Calculated properties

formula	symmetry	system	theory	remark	result
Ac2ZnPb	Fm-3m	-	r²SCAN	-	average DOS within approximately ±0.4 eV of the Fermi level 0.843 states/eV per atom
PtCuAsS2	Cmc21	Sb substituting for Pt, 1 in 6	r²SCAN	-	average DOS within approximately ±0.4 eV of the Fermi level 0.211 states/eV per atom
AlB2-type NbB2	P6/mmm	-	vdW-DF-C09	-	average DOS within approximately ±0.4 eV of the Fermi level 0.333 states/eV per atom
ZrHfC2	R-3m	Zr_Hf⁰ defect, 28-atom cell	LDA	doubtful	average DOS within approximately ±0.4 eV of the Fermi level 0.146 states/eV per atom
Pt6GeSi5	Pm	-	LDA	-	average DOS within approximately ±0.4 eV of the Fermi level 0.195 states/eV per atom
Sn5Ge11	Pmm2	neutral Sn vacancy (site 2 of 3), 32-atom cell	PBEsol	-	average DOS within approximately ±0.4 eV of the Fermi level 0.250 states/eV per atom
TaNb4N5	Amm2	-	vdW-DF-cx	-	average DOS within approximately ±0.4 eV of the Fermi level 0.144 states/eV per atom
Nb2Si3C5	R3m	Ta_Nb defect (site 2 of 2), 25% Ta	PBEsol	-	average DOS within approximately ±0.4 eV of the Fermi level 0.342 states/eV per atom
PdSe	P42/m	-	PBE	-	average DOS within approximately ±0.4 eV of the Fermi level 0.251 states/eV per atom
AuMgNa4	I422	Mn_Mg defect, 1 in 4	BLYP	-	average DOS within approximately ±0.4 eV of the Fermi level 0.431 states/eV per atom; spin polarization near the Fermi level -13.73 %; cell spin magnetic moment 4.127 μB; maximum spin magnetic moment on a single atom 4.200 μB
In3AlSb4	Pm-3m	-	PBEsol	doubtful	average DOS within approximately ±0.4 eV of the Fermi level 0.554 states/eV per atom
Ti2Hf2C3N	R-3m	V_Ti⁰ defect, 32-atom cell	PBEsol	doubtful	average DOS within approximately ±0.4 eV of the Fermi level 0.267 states/eV per atom
MoW2NbS8	P-6m2	W_i⁰ defect, 36-atom cell	rVV10	doubtful: the cells may differ in a second way, such as a distortion that only some of them made, so their differences needn't come from the stated change	average DOS within approximately ±0.4 eV of the Fermi level 0.388 states/eV per atom
InTi2C MAX phase	-	C_i⁰ defect, 32-atom cell	r²SCAN	-	average DOS within approximately ±0.4 eV of the Fermi level 0.410 states/eV per atom
NbTaN2	Pmm2	C_N defect (next to 4 Nb and 2 Ta), 6.25% C	LDA	doubtful	average DOS within approximately ±0.4 eV of the Fermi level 0.175 states/eV per atom
Sn4Si4C5Ge3	Pm	-	PBEsol	-	average DOS within approximately ±0.4 eV of the Fermi level 0.156 states/eV per atom
Sn2GeSi	R3m	Sb substituting for Sn (next to 1 Si and 3 Sn), 1 in 14	PBEsol	-	average DOS within approximately ±0.4 eV of the Fermi level 0.212 states/eV per atom
RuCoAl2	R-3m	Sn substituting for Al (next to 2 Co and 6 Ru), 6.25% Sn	r²SCAN	-	average DOS within approximately ±0.4 eV of the Fermi level 0.433 states/eV per atom
Al5Ag2	R-3m	V_Al⁰ defect (site 2 of 3), 28-atom cell	PBE	-	average DOS within approximately ±0.4 eV of the Fermi level 0.341 states/eV per atom
AlZr2N	P6_3/mmc	In_Al defect, 1 in 8	LDA	-	average DOS within approximately ±0.4 eV of the Fermi level 0.376 states/eV per atom
TiNiCu	I4mm	neutral Ti-on-Cu antisite, 27-atom cell	optB86b-vdW	-	average DOS within approximately ±0.4 eV of the Fermi level 0.775 states/eV per atom
BaSr3Cu2O6	C2	Li substituting for Cu (site 1 of 2), 25% Li	PBEsol	-	average DOS within approximately ±0.4 eV of the Fermi level 0.131 states/eV per atom
Li3Ga2	R-3m	Cu substituting for Ga, 1 in 14	PBEsol	-	average DOS within approximately ±0.4 eV of the Fermi level 0.207 states/eV per atom
delta-CuTi	-	-	r²SCAN	-	average DOS within approximately ±0.4 eV of the Fermi level 1.165 states/eV per atom
NbAlCSi	R3m	V_Si⁰ defect, 28-atom cell	LDA	-	average DOS within approximately ±0.4 eV of the Fermi level 0.336 states/eV per atom
NiAs-type BiPt	-	-	PBEsol	-	average DOS within approximately ±0.4 eV of the Fermi level 0.478 states/eV per atom
SnPb7Pt2	Cm	Sb_Pb defect (site 5 of 5), 14.3% Sb	WC	-	average DOS within approximately ±0.4 eV of the Fermi level 0.498 states/eV per atom
Co3NiFe4	Im-3m	neutral Ni vacancy, 32-atom cell	PBE	-	average DOS within approximately ±0.4 eV of the Fermi level 0.806 states/eV per atom; spin polarization near the Fermi level -60.98 %; cell spin magnetic moment 67.48 μB; maximum spin magnetic moment on a single atom 2.838 μB
Pt6SiGe2	P-6	-	PBEsol	-	average DOS within approximately ±0.4 eV of the Fermi level 0.219 states/eV per atom
SnCdSb2	R3m	In_Cd defect, 1 in 7	PBEsol	-	average DOS within approximately ±0.4 eV of the Fermi level 0.226 states/eV per atom
ZrWSeTe3	P3m1	Sb_Zr defect, 1 in 4	optB88-vdW	-	average DOS within approximately ±0.4 eV of the Fermi level 0.379 states/eV per atom
tetragonal WSi2	I4/mmm	Si_W⁰ defect, 27-atom cell	AM05	-	average DOS within approximately ±0.4 eV of the Fermi level 0.228 states/eV per atom